{"compound": "trigonal Pb2(BO3)Br", "space_group": "P321", "system": "small electron polaron", "method": "r2SCAN", "self-trapping energy [eV]": 0.35, "E_c − E_t [eV]": 1.88, "lattice deformation energy [eV]": 1.53, "hopping barrier [eV]": 0.20}